Calculated properties

bare (0001)-oriented ruthenium surface, surface Ru atom (bonded to 9 Ru, and to Al of the adsorbate; level with the adsorbate-free surface's top heavy atom; one of 3 alike) beside reacted AlMe3 (split into CH3Al (on Ru) and 2 × CH3 (on Ru)), at a coverage of 0.99/nm² | RPBE ΔSCF on r2SCAN+rVV10 geometries (remark: its lab check passed, but had no case like this; other products may be lower) | Ru 3d5/2 XPS peak position on a Fermi-referenced binding-energy scale calibrated with one measured line 279.61 eV | ruthenium 3d5/2 core-electron binding energy shift (ΔCEBE) from the same level in the substrate -0.39 eV